{"formula": "In₃GaAs₂Sb₂", "sg": "Pmm2", "xc": "PBEsol", "compression modulus [GPa]": 50}
{"formula": "AlB2N3", "sg": "Cm", "case": "+2% biaxial strain in the (001) plane", "xc": "r2SCAN+rVV10", "calculated direct band gap [eV]": 3.805}
{"formula": "ZnS (zinc monosulfide)", "sg": "P3m1", "case": "-1.5% (10-10) biaxial strain, out-of-plane dimension fixed", "xc": "PBEsol", "lowest ω_opt(Γ) (< 0 if imaginary) [cm⁻¹]": 32.05}
{"formula": "ScLa2", "sg": "I4/mmm", "xc": "r2SCAN", "remark": "doubtful", "mean magnitude of the group velocity on the Fermi surface [10⁵ m/s]": 2.617}
{"formula": "hafnium zirconium selenide HfZr₄Se₁₀", "sg": "P-3m1", "case": "+2% [11-20] uniaxial strain", "xc": "rVV10", "calculated direct band gap [eV]": 0.810}
{"formula": "NaLaBi2O6", "sg": "R3", "xc": "r2SCAN", "mh* (harmonic average over directions) [mₑ]": 1.112}
{"formula": "L21 VNi₂Ga", "xc": "PBEsol", "density of states within about 0.2 eV of the Fermi energy [states/eV per atom]": 0.902, "mean magnitude of the group velocity on the Fermi surface [10⁵ m/s]": 2.267, "polycrystalline shear modulus in the Voigt-Reuss-Hill approximation [GPa]": 41.35, "isotropic Young's modulus in the Voigt–Reuss–Hill (VRH) scheme [GPa]": 116.3, "elastic modulus C11 [GPa]": 211.6, "elastic modulus C12 [GPa]": 203.3}
{"formula": "CsBaBr3", "sg": "R-3c", "case": "on the lattice of CsPbBr3", "xc": "TASK", "calculated VBM–CBM gap [eV]": 7.34}